Simulation summary

TeP$_2$O$_6$F$_2$ in No. 147 by r2SCAN+D3(BJ) -> formation energy per atom -2.12 eV atom⁻¹
Sc$_4$PtCu$_2$Ga in No. 166 by TM (remark: doubtful: it includes the strain energy of another functional's geometry) -> formation energy per atom -0.59 eV atom⁻¹
Hf$_4$Fe$_3$Pt in No. 123 by HSE -> formation energy per atom -0.15 eV atom⁻¹
ordered Mg$_{0.75}$Zn$_{0.25}$Se$_{0.75}$Te$_{0.25}$ in No. 25 by WC (remark: doubtful: it includes the strain energy of another functional's geometry) -> formation energy per atom -0.99 eV atom⁻¹
C$_{10}$H$_7$I$_2$NO$_3$S in No. 2 by r2SCAN+D3(BJ) -> formation energy per atom -0.24 eV atom⁻¹
CdI2-type nickel dioxide, relaxed from P-3m1 by r²SCAN (remark: doubtful: it includes the strain energy of another functional's geometry) -> formation energy per atom -0.85 eV atom⁻¹
Y$_2$Zn$_2$Cu in No. 12 by PET-OMat-S (machine-learned potential) -> formation energy per atom -0.32 eV atom⁻¹
CaSn4Se5 in R-3m by r²SCAN -> formation energy per atom -0.77 eV atom⁻¹
Pb4MnSe2Te3 in I4mm by r2SCAN+rVV10 (remark: not the ground state) -> formation energy per atom -0.53 eV atom⁻¹
Ta3Ir4Ag in P4/mmm by r²SCAN -> formation energy per atom -0.41 eV atom⁻¹
WPt$_4$ in No. 87 by SevenNet-l3i5 (machine-learned potential) -> formation energy per atom -0.31 eV atom⁻¹
Lu$_2$IrCo in No. 123 by LDA -> formation energy per atom -0.58 eV atom⁻¹
WFe$_2$Ni in No. 123 by r²SCAN -> formation energy per atom 0.20 eV atom⁻¹
Cu$_3$Au$_2$AgPb$_2$ in No. 38 by GGA-PBEsol -> formation energy per atom 0.11 eV atom⁻¹
LaGdGeN$_2$O$_2$ in No. 156 by r²SCAN -> formation energy per atom -1.95 eV atom⁻¹
ordered Sn$_{0.2}$Ge$_{0.8}$Se$_{0.2}$Te$_{0.8}$ in No. 139 by PET-MAD-S 1.6 (machine-learned potential) -> formation energy per atom -0.08 eV atom⁻¹